Crystal & Space group & Method & Remark & Adsorption energy of H less that of Cl by RPBE [eV] \\
\hline
TbCuSb2 & P4/nmm & RPBE & +1.91 eV on another face & 1.35 \\
PrNi$_{2}$Sb$_{2}$ & P4/nmm & RPBE & +1.38 eV on another face & 1.10 \\